Computed values

clean W(110), Mo atom (in ClMo; bonded to Cl, and to 4 W of the surface) of the adsorbed product of the step MoCl3* → MoCl2* + Cl* (earlier: MoCl5 dissociates at its bond to Cl, then the fragment gives Cl to the face), coverage 0.88 per nm²
functional: r2SCAN ΔSCF on r2SCAN+rVV10 geometries
remark: not checked against measurements; one Cl had left the Mo atom beforehand, which the equation doesn't show; the product may have lower forms; less sure for a transition metal in a compound
vacuum-referenced Mo 3d5/2 binding-energy shift from Mo bonded to 6 C in gas-phase molybdenum hexacarbonyl (using the adsorbate-free surface's work function): -2.72 eV
initial-state part of the Mo 3d5/2 shift (relative to Mo bonded to 6 C in gaseous hexacarbonylmolybdenum, after adding the adsorbate-free surface's work function): 0.34 eV
final-state (screening) part of the Mo 3d5/2 shift (relative to Mo bonded to 6 C in gaseous hexacarbonylmolybdenum, after adding the adsorbate-free surface's work function): -3.06 eV

the gas-phase dissociative ionization e⁻ + CF3CH2CH3 → CH3CHCF3⁺ + H + 2 e⁻, parent molecule: 1,1,1-trifluoropropane
functional: r2SCAN-D4//ωB97X-D3(BJ)
thermochemical threshold at 0 K: 13.03 eV